Simulation summary

a-Y0.8Al0.2O1.5/GaAs heterojunction | r2SCAN with hybrid band edges (remark: a learned potential made the glass; this method failed its lab check) | ΔEc (insulator relative to the semiconductor) 2.00 eV | ΔEv (barrier for holes) 2.864 eV
As in place of Si at the interface of MoSi2(110) on Si(111), 1.95×10¹⁴ per cm² | HSE06 hybrid DFT (remark: an idealized interface; the same calculation in r2SCAN failed its lab check) | n-SBH shift relative to the undoped interface -0.21 eV
monolayer SnSe supported on Hf(0001) | r2SCAN+rVV10 with HSE06 band edges (remark: the sheet didn't stay whole; this method failed a lab check: a barrier's change between two contacts, against spectra) | Schottky barrier height for electrons 0.852 eV | Schottky barrier height for holes 0.693 eV
Pm-3m CuAu3(100) grown on Cmcm Nb2B3(010) | r2SCAN+rVV10 | work of separation per unit area 3.75 J/m2 | smallest cross-interface atomic separation 2.24 Å | Φ(film) − Φ(substrate) 0.74 eV